DFT results

Compound, Symmetry, System, Functional, Remark, Transition level above valence band (+3/+2) [eV], Transition level below conduction band (+3/+2) [eV], Transition level above valence band (+2/+1) [eV], Transition level below conduction band (+2/+1) [eV]
Si2ON2, Cmc21, interstitial Mo, r2SCAN with HSE06 band edges, a lower state may be missing; less sure for a partly filled d or f shell; an unsure finite-size correction; the host's gap may be too narrow, 0.91, 5.70, 2.69, 3.93